First-principles data

compound & space group & system & method & result \\
\hline
orthorhombic CoGeTe & Pbca & (001) surface plane, Te termination above Co & r2SCAN & Δz of surface Te (positive away from the slab center) 0.06 Å \\
tetragonal Ho$_{3}$PON$_{4}$ & I4/mcm & (101) surface plane, a half-occupied layer of ON$_{2}$ termination above Ho, N, HoP, N, Ho, ON$_{2}$ and Ho & r2SCAN & Δz of surface N (positive away from the slab center) -0.35 Å; Δz of surface O (positive away from the slab center) -0.27 Å \\
Ba3In2Al3 & P63/mmc & (0001) surface, ending in half a plane of Ba over In & r2SCAN & Δz of surface Ba (positive away from the slab center) -0.70 Å \\
Ta2V2C3 & C2/m & (001) surface, ending in V over C & r2SCAN & Δz of surface V (positive away from the slab center) -0.13 Å \\
orthorhombic LaNb$_{2}$N$_{3}$ & Immm & (011) surface plane, a half-occupied layer of La termination above N & r2SCAN & Δz of surface La (positive away from the slab center) -0.27 Å \\
orthorhombic ZnScRhO$_{4}$ & Imma & (011) surface plane, a half-occupied layer of Sc termination above Zn & r2SCAN & Δz of surface Sc (positive away from the slab center) -0.30 Å \\
KNp(SO4)2 & P-1 & (010) surface, ending in O over O and K & r2SCAN & Δz of surface O (positive away from the slab center) -0.10 Å \\
hexagonal Li$_{4}$Ba & P6$_{3}$/mmc & (10$\bar{1}$0) surface plane, 2 Ba termination above 4 Li & r2SCAN & Δz of surface Ba (positive away from the slab center) -0.17 Å \\
orthorhombic Ca$_{2}$YAu$_{3}$ & Cmmm & (130) surface plane, a half-occupied layer of Au termination above Au and Ca$_{2}$Y & r2SCAN & Δz of surface Au (positive away from the slab center) -0.27 Å \\
trigonal CoBr$_{2}$ & P$\bar{3}$m1 & (0001) surface plane, Br termination above Co & r²SCAN+U+rVV10 & Δz of surface Br (positive away from the slab center) 0.01 Å \\
Ba3BiN & P63/mmc & (10-11) surface, ending in half a plane of N over 2 Ba & r²SCAN+rVV10 & Δz of surface N (positive away from the slab center) 0.07 Å \\
Heusler Fe2TiSn & Fm-3m & (110) surface, ending in Fe2TiSn over Fe2TiSn & r2SCAN & Δz of surface Fe (positive away from the slab center) 0.06 Å; Δz of surface Ti (positive away from the slab center) -0.20 Å; Δz of surface Sn (positive away from the slab center) 0.12 Å \\
orthorhombic ZrTa$_{2}$C$_{3}$ & Immm & (010) surface plane, ZrTa$_{2}$C$_{3}$ termination above ZrTa$_{2}$C$_{3}$ & r2SCAN & Δz of surface C (positive away from the slab center) 0.01 Å; Δz of surface Ta (positive away from the slab center) -0.18 Å; Δz of surface Zr (positive away from the slab center) 0.00 Å \\
tetragonal Pt$_{5}$GaP & P4/mmm & (001) surface plane, a half-occupied layer of P termination above 2 Pt & r2SCAN & Δz of surface P (positive away from the slab center) -0.31 Å \\
orthorhombic TiIrP & Pnma & (210) surface plane, P termination above Ti & r2SCAN & Δz of surface P (positive away from the slab center) 0.01 Å \\
monoclinic Ca$_{2}$MnTa$_{2}$O$_{8}$ & C2/c & (001) surface plane, a half-occupied layer of O termination above 2 O, O, Ca$_{2}$MnTa$_{2}$, O, 2 O, 2 O and 2 O & r²SCAN+U & Δz of surface O (positive away from the slab center) -0.05 Å \\